## clean monoclinic HfO2(-111) surface, surface O atom (bonded to 3 Hf, and to Si of the adsorbate; 0.5 Å below the adsorbate-free surface's top heavy atom) beside intact adsorbed SiH(NMe2)3, surface coverage 0.76 nm⁻²
r²SCAN ΔSCF on r²SCAN+rVV10 geometries results
remark: its lab check passed, but had no case like this
E_B(O 1s) (adsorbate-free surface E_vac = 0, calibrated to one experimental line): 536.01 eV
O 1s binding energy shift relative to the substrate peak: 0.53 eV
O 1s XPS shift due to initial-state effects, measured from the substrate's own peak: 0.22 eV
relaxation contribution to the O 1s chemical shift with respect to the substrate peak: 0.31 eV

## α-cristobalite SiO2(101) with 4.9 single silanols per nm², band of the bend of OH bonded to Si (mixed with the Si-O stretch of OH bonded to Si; motion of the slab's own bonds; 3 modes per cell) at the reacting site after the step O-H* + HfBr4 → O-HfBr3* + HBr, 1.6 nm² cell
rev-vdW-DF2 results
remark: not checked against measurements; the product may have lower forms; less sure, as it couples to atoms that were held
integrated IR absorption intensity per cell, polarised along the surface normal: 150 km/mol